Calculated properties

crystal  symmetry  system  method  remark  result
GeSiO4(110) slab  No. 20  5.0 Å film  PBEsol  -  electron affinity 4.15 eV
MnRuP2(100) slab  No. 31  4.4 Å film  PBEsol  doubtful  surface energy per unit area 2.09 J/m2
Te5S3  No. 221  -  PBE  -  volume 26.8 Å³ per atom
InAu2BiSb2  No. 160  -  PBE  -  density of states N(E) averaged over approximately E_F ± 0.2 eV 0.433 states/eV per atom